Calculated properties

Cu2TiF8 (#12) by r²SCAN → total magnetic moment per atom 0.00 μB per atom
V4Ga2CN (P-3m1) by r²SCAN → mean ε2 over 800–2500 nm (interband only, no Drude term) 31